DFT results

| Crystal | Space group | Case | Method | Result |
|---|---|---|---|---|
| Na3H2At | I4/mmm | -1% biaxial strain in the (001) plane | PBEsol | energy relative to the unstrained cell 0.799 meV/atom; mean in-plane stress, positive in tension -0.581 GPa |
| ilmenite-type zinc metasilicate | - | uniaxial strain ε = -2.25% along [1-100] | MACE-MPA-0 (machine-learned potential) | energy relative to the unstrained cell 4.196 meV/atom; uniaxial stress, positive in tension -6.295 GPa |
| CdHgZn2S4 | No. 8 | uniaxial strain ε = +1.5% along [010] | Stillinger-Weber (force field) | energy relative to the unstrained cell 1.497 meV/atom; uniaxial stress, positive in tension 1.457 GPa |
| CdHg2Zn2Se5 | I-4m2 | -2% biaxial strain in the (001) plane | vdW-DF-cx | energy relative to the unstrained cell 2.901 meV/atom; mean in-plane stress, positive in tension -0.854 GPa |